Simulation summary

Pt8NiPd [P4/m] by GGA-PBEsol (remark: without LO-TO splitting) => highest Γ-point phonon frequency 206 cm^-1